Calculated properties

Compound & Symmetry & Case & Functional & Remark & Isotropic ²⁹Si hyperfine coupling a [MHz] & Axial ²⁹Si hyperfine coupling b (A∥ = a + 2b) [MHz] \\
\hline
diamond cubic silicon & Fd$\bar{3}$m & vacancy–selenium complex (V$_{\mathrm{Si}}$–Se$_{\mathrm{Si}}$), charge -1, spin 1/2, about Cs symmetry, nucleus: Si with 4 Si at 2.36 Å, 4.05 Å from the atom with the most spin, mean of 2 alike & DD-PBE0 on HSE06 geometries & sensitive to the k-mesh; rough, as it's sensitive to the k-mesh; the isotropic part lacks core polarization & -15.0 & -2.13 \\